the CaHfNi2 (110) surface in No. 123 (6.8-Å-thick slab) was studied in r²SCAN, where its surface energy equals 1.24 J/m².